Calculated properties

With rev-vdW-DF2, we obtain for LuZn3PAs2 [P-6m2] (+1% [0001] uniaxial strain, lateral dimensions fixed) a hole eff. mass (directional harmonic avg.) of 0.111 m₀, an energy relative to the unstrained structure of 1.112 meV atom⁻¹ and an applied uniaxial stress (σ > 0 for tension) of 1.370 GPa.
Calculations on ordered Hf0.5Zr0.25Ti0.25S2 [P-42m] (at a pressure of 10 GPa) with mBJ (remark: doubtful) yield a conduction-band effective mass of 0.80 m₀.